Calculated properties

intermetallic GdAgAu (space group Pnma, No. 62) | r²SCAN | density 11.59 g/cm³ | energy above competing phases -16 meV/atom | cohesive energy 4.04 eV/atom | states at Fermi level 0.56 per eV per atom
Co<sub>3</sub>GeO<sub>6</sub> (space group R3, No. 146) | r²SCAN | density 6.11 g/cm³ | energy above competing phases 103 meV/atom | cohesive energy 4.91 eV/atom
lanthanum osmium boride (LaOs<sub>2</sub>B<sub>2</sub>) (space group Fddd, No. 70) | r²SCAN | density 11.68 g/cm³ | energy above competing phases -68 meV/atom | cohesive energy 7.03 eV/atom | states at Fermi level 0.31 per eV per atom
B<sub>2</sub>CSe (space group I-42d, No. 122) | r²SCAN | density 4.75 g/cm³ | energy above competing phases 211 meV/atom | cohesive energy 5.58 eV/atom
intermetallic TmTi<sub>3</sub>Bi<sub>4</sub> (space group Fmmm, No. 69) | GGA-PBEsol | density 10.57 g/cm³ | states at Fermi level 0.41 per eV per atom
BiHgOSF (space group P4/nmm) | optB86b-vdW | density 9.00 g/cm³ | energy above competing phases 89 meV/atom | states at Fermi level 0.14 per eV per atom
NaH<sub>4</sub>BO<sub>4</sub> (space group I4<sub>1</sub>/a, No. 88) | r²SCAN+rVV10 | density 2.22 g/cm³ | energy above competing phases 67 meV/atom | cohesive energy 4.40 eV/atom [lab value: NaH4BO4 (triclinic, P-1): density = 1.905 g/cm³ (298 K)]
MoSi2-type Ti<sub>2</sub>Pd (space group I4/mmm, No. 139) | r²SCAN | density 7.03 g/cm³ | energy above competing phases -31 meV/atom | cohesive energy 4.94 eV/atom | states at Fermi level 0.58 per eV per atom
intermetallic YAuSn (space group P6<sub>3</sub>mc, No. 186) | GGA-PBE | density 9.37 g/cm³ | energy above competing phases 35 meV/atom | cohesive energy 4.31 eV/atom | states at Fermi level 0.15 per eV per atom
osmium chloride (OsCl<sub>5</sub>) (space group C2/m, No. 12) | r²SCAN+rVV10 | density 4.19 g/cm³ | energy above competing phases -55 meV/atom | cohesive energy 3.20 eV/atom
Ca2Co15Ni2 (space group R-3m) | GGA-PBE | density 7.36 g/cm³ | energy above competing phases 62 meV/atom | cohesive energy 4.63 eV/atom | states at Fermi level 1.04 per eV per atom
Ta2W8Al5 (space group Cmmm) | GGA-PBE | density 13.84 g/cm³ | energy above competing phases 67 meV/atom | cohesive energy 6.79 eV/atom | states at Fermi level 0.69 per eV per atom
CsGdSiO<sub>4</sub> (space group I-4, No. 82) | r²SCAN | density 4.02 g/cm³ | cohesive energy 5.99 eV/atom
PH<sub>4</sub>Cl<sub>5</sub> (space group Cm, No. 8) | r²SCAN+D4 | density 1.57 g/cm³ | energy above competing phases 59 meV/atom
gamma-FeO(OH) (space group Cmc2<sub>1</sub>, No. 36) | GGA-PBE | density 3.92 g/cm³ | energy above competing phases 56 meV/atom | cohesive energy 4.49 eV/atom [lab value: density = 3.96 g/cm³ (lepidocrocite, γ, calculated from X-ray cell)]
Cs6BiTeF (space group F-43m) | r²SCAN | density 4.65 g/cm³ | energy above competing phases 66 meV/atom | cohesive energy 2.28 eV/atom | states at Fermi level 0.03 per eV per atom
Ta3GeC (space group Cmcm) | GGA-PBE | density 14.13 g/cm³ | energy above competing phases -17 meV/atom | cohesive energy 7.71 eV/atom | states at Fermi level 0.39 per eV per atom
potassium palladium fluoride (KPd<sub>4</sub>F<sub>4</sub>) (space group Cmmm, No. 65) | r²SCAN | density 6.66 g/cm³ | energy above competing phases 281 meV/atom | cohesive energy 3.44 eV/atom | states at Fermi level 0.82 per eV per atom
CuCoP<sub>2</sub>O<sub>7</sub> (space group P1, No. 1) | r²SCAN+U | density 4.08 g/cm³
thorium cobalt silicide (ThCoSi) (space group I4<sub>1</sub>md, No. 109) | r²SCAN | density 9.16 g/cm³ | energy above competing phases 58 meV/atom | cohesive energy 5.73 eV/atom | states at Fermi level 0.68 per eV per atom
SrSi2O2N2 (space group Cmc21) | r²SCAN+rVV10 | density 3.96 g/cm³ | energy above competing phases 26 meV/atom | cohesive energy 6.16 eV/atom [lab value: SrSi2O2N2 (P1): density = 3.77 g/cm³ (Eu2+-activated phosphor)]
sodium beryllium phosphide (NaBeP) (space group Pnma, No. 62) | LAK | density 2.39 g/cm³
SmThAs2S2 (space group P4mm) | GGA-PBE | density 7.42 g/cm³ | energy above competing phases -23 meV/atom | states at Fermi level 0.24 per eV per atom
CuFe3Cr2S8 (space group Imm2) | r²SCAN | density 4.04 g/cm³ | energy above competing phases 41 meV/atom | cohesive energy 4.16 eV/atom | states at Fermi level 0.33 per eV per atom